First-principles data

[HISS] vacant Si site near the interface of SiO₂ on 4H-SiC(11̄00), 1.9 Å into the 4H-SiC from interface 1, at a site bonded to 4 C (remark: one site in one model; the defect moves or rebonds away from this site; its rebonding leaves an atom further out short of a bond; a broken-symmetry spin state; the same calculation in HSE06 missed its lab check): defect level (+1/0) above E_V of 4H-SiC = 2.16 eV
[hybrid DFT (HSE06)] interstitial C near the interface of Al2O3 on 4H-SiC(0001), 3.6 Å into the 4H-SiC from interface 2, the C face, (000-1), of 4H-SiC against Al2O3, bonded to 1 C + 3 Si at charge +2, bonded to 1 C + 3 Si at charge -2 (remark: one site in one model; includes a wider rearrangement of the stack; not converged with the cell's size; this method missed its lab check): defect level (-1/-2) above E_V of 4H-SiC = 2.39 eV, ε(-1/-2) relative to the conduction band minimum of 4H-SiC, measured downward = 0.74 eV, thermodynamic transition level ε(-1/-2) relative to the valence band maximum of amorphous Al₂O₃ = 4.92 eV, CTL (-1/-2) depth below the a-Al₂O₃ CBM = 0.52 eV